Simulation summary

FeCoNi2 (Fm-3m) by MACE-MPA-0 (machine-learned potential) → c11 149.3 GPa, c12 200.6 GPa, c44 141.7 GPa
HfNbTi2O8 (P422) by PET-OMat-S (machine-learned potential) → c11 367.4 GPa, c12 143.9 GPa, c13 137.3 GPa, c33 455.3 GPa, c44 -145.7 GPa
TaNb (R-3m) by PET-OMAD-S (machine-learned potential) → c11 126.8 GPa, c12 213.4 GPa, c13 156.4 GPa, c33 185.7 GPa, c44 -66.45 GPa
KLiTaNbO6 (R3) by SevenNet-0 (machine-learned potential) → c11 111.0 GPa, c12 64.15 GPa, c13 39.98 GPa, c33 188.9 GPa, c44 -144.7 GPa
platinum (Fm-3m) by GGA-PBEsol (remark: doubtful) → c11 360.5 GPa, polycrystalline Poisson's ratio ν (Hill average) 0.392, longitudinal sound velocity v_l (polycrystalline) 4.201 km/s [experimental value: C11 346.7 GPa (fcc, 298 K), Poisson's ratio 0.39, longitudinal speed of sound 3.96 km/s (polycrystal, 293 K)]
Mn2Ag4GaSn (R-3m) by PET-OMat-S (machine-learned potential) → c11 130.7 GPa, c12 73.75 GPa, c13 56.88 GPa, c33 148.3 GPa, c44 12.16 GPa
lithium oxide (Pn-3m) by GGA-PBEsol (remark: doubtful: the cell is unstable against strain in DFT) → c11 47.56 GPa, c12 56.25 GPa, c44 31.85 GPa
B3 silver bromide by PET-MAD-S 1.6 (machine-learned potential) → c11 29.81 GPa, c12 31.57 GPa, c44 -0.05 GPa